{"formula": "conversion of adsorbed AlH₃ and adsorbed NiCl₂ into adsorbed AlH₃Cl and adsorbed NiCl on Al-terminated NiAl(100)", "xc": "rev-vdW-DF2", "Ni-Cl distance in the transition state (breaking bond) [Å]": 3.10, "Al-Cl distance in the transition state (forming bond) [Å]": 3.71, "magnitude of the transition state's imaginary frequency (rigid slab) [cm-1]": 74, "net Bader charge on the adsorbate in the transition state [e]": -3.70, "zero-point correction to the forward barrier [eV]": -0.02}